DFT results

In2 P4 Sr3 (space group C2/c); r2SCAN+rVV10; electron effective mass 0.46 m0
Rb1 Sc1 Te2 (space group P6_3/mmc); r2SCAN+rVV10; electron effective mass 0.69 m0
Ag1 Cl8 Hg2 Rb2 (space group C2/m); r2SCAN+rVV10; electron effective mass 4.70 m0
K1 La1 S2 (space group R-3m); r2SCAN+rVV10; electron effective mass 0.69 m0
Ba3Se2S (space group Immm); r2SCAN+rVV10; electron effective mass 0.43 m0
CsGaHP3O10 (space group P2/c); DFT-r2SCAN; electron effective mass 0.52 m0
Dy3 Rb3 S8 Zr1 (space group R-3m); r2SCAN+rVV10; electron effective mass 0.74 m0
Bi1 Ca1 Cl6 Fr1 (space group P312); r2SCAN+rVV10; electron effective mass 1.50 m0
Ag1 N2 Na1 O6 (space group C2/c); DFT-r2SCAN; electron effective mass 1.80 m0
C6H16Cl2N12O (space group Cmc2_1); r2SCAN+rVV10; electron effective mass 3.00 m0
C17H17ClN2O2 (space group Pc); r2SCAN+rVV10; electron effective mass 32.00 m0
Bi2 Na1 S6 U1 (space group R3); r2SCAN+rVV10; electron effective mass 7.50 m0
Cs3 Nd1 O6 Sb2 (space group P-3m1); DFT-r2SCAN; electron effective mass 1.60 m0
Cs3 Er2 La1 Se6 (space group C2/m); r2SCAN+rVV10; electron effective mass 0.50 m0
fülöppite Pb3Sb8S15; r2SCAN+rVV10; electron effective mass 0.76 m0
La2Ti4O11 (space group C2/c); DFT-r2SCAN; electron effective mass 8.70 m0